crystal; space group; functional; WF [eV]
Al3NiHf2(11-23); R-3m; r2SCAN; 4.10
Co5Ti3(201); Cmmm; r2SCAN; 3.97
NbZrSrBaO6(110); F-43m; r2SCAN; 2.68
Pt2GdSi2(100); P4/nmm; r2SCAN+rVV10; 4.33
CuRh2(01-12); P-3m1; r2SCAN; 4.73
ScSiH(021); Cmcm; r2SCAN; 4.56
Nb3O(20-25); R-3c; r2SCAN; 3.67
Cu2Sb-type AlMnGe(100); P4/nmm; r2SCAN; 4.60